[r2SCAN] CrCo4 (#12), neutral hydrogen interstitial (H_i), 30-atom cell, Co-rich (remark: doubtful: the cells may be in different spin or electronic states, so their differences needn't come from the stated change): E_f = 0.06 eV
[TM] InHBr (#12), (110) face, 12.7 Å film (remark: doubtful: the cells may differ in a second way, such as a distortion that only some of them made, so their differences needn't come from the stated change): VBM depth below vacuum = 5.46 eV